{"compound": "reaction Mo(CH2CHCH2)Cp(CO)2* → Mo(CH2CHCH2)(CO)2* + (Cp)* on Mo(111)", "method": "r2SCAN+rVV10//rev-vdW-DF2", "remark": "this method puts whole depositions too far uphill", "reaction energy (each species adsorbed separately) [eV]": -1.05}
{"compound": "the reaction CHC(O)CCHCHC* → CCHCHCCO* + CH* on Pt(111)", "method": "optB88-vdW//rev-vdW-DF2", "remark": "not checked against measurements", "reaction energy (each species adsorbed separately) [eV]": -0.65}
{"compound": "hydrogen-free silicon oxycarbide glass with 9 atomic percent carbon (simulated as Si42C10O64)", "system": "reaction Si-C + H2S → Si-SH + H-C of one molecule with one Si-C bond, at one 1.97 Å bond picked for a low product, with the attacked Si bonded to 3 O and 1 C, and the leaving C to 4 Si at angles of 100°, 110° and 111° to the bond", "method": "rev-vdW-DF2 on r2SCAN+rVV10 geometries", "remark": "the same calculation in r2SCAN+rVV10 missed its lab check on reaction energies; the glass is a bond-switching model", "reaction energy (from the free gas and the empty glass, negative if favourable) [eV]": -1.83}
{"compound": "reaction SiH3CH3* → CH3* + SiH3* on Ru/Si-terminated CsCl-type RuSi(110) precovered with 8.2 CH3 per nm²", "system": "0.97 nm² cell", "method": "RPBE//rev-vdW-DF2", "remark": "not checked against measurements; the surface itself rearranges; the layer rearranges into a higher form than its reference, and a lower one may exist", "reaction energy (each species adsorbed separately) [eV]": 1.56}
{"compound": "H loss from SiH3CH3* to give SiH2CH3* and H* on the Si-terminated (112) facet of tetragonal-phase MoSi2 already carrying 12.1 O adatoms per nm²", "system": "1.24 nm² cell", "method": "RPBE//rev-vdW-DF2", "remark": "not checked against measurements; the surface itself rearranges; the layer has a lower arrangement that the search missed; may include a further rebuilding of the surface", "reaction energy (each species adsorbed separately) [eV]": 0.10}
{"compound": "elementary step CH3C(CH2)N* → CH3CN* + CH2* over the Si termination of CoSi2(111) covered by an additional 16.1 Si atoms per nm²", "system": "1.12 nm² cell", "method": "rev-vdW-DF2", "remark": "not checked against measurements", "reaction energy (each species adsorbed separately) [eV]": 1.35}
{"compound": "reaction Rh(acac)(cod)* → Rh(cyclo[CH2CH2CHCHCH2CHCHCH])(acac)* + H* on Rh(211)", "system": "acac: acetylacetonate, cod: 1,5-cyclooctadiene", "method": "RPBE//rev-vdW-DF2", "remark": "this method puts whole depositions too far uphill; an adsorbate's ring lies on the surface, and has nearly left its metal", "reaction energy (each species adsorbed separately) [eV]": -0.84}
{"compound": "HfF2* → HfF* + F* on Hf/N-terminated HfN(100)", "method": "rev-vdW-DF2", "remark": "this method puts whole depositions too far uphill", "reaction energy (each species adsorbed separately) [eV]": 1.03}